{"compound": "4H-SiC", "space_group": "P63mc", "system": "P on Si's site next to Ti on Si's site, 4H polytype, charge 0, spin 1/2, on the quasi-cubic site of Si and the quasi-cubic site of Si, about C1 symmetry, nucleus: C with 3 Si at 1.84 to 1.85 Å and 1 Ti at 2.11 Å, 2.11 Å from the atom with the most spin", "method": "PBEsol on HSE06 geometries", "isotropic ¹³C hyperfine coupling a [MHz]": -10.5, "axial ¹³C hyperfine coupling b (A∥ = a + 2b) [MHz]": -0.66, "net spin on the atom (in its Voronoi cell) [electrons]": 0.015}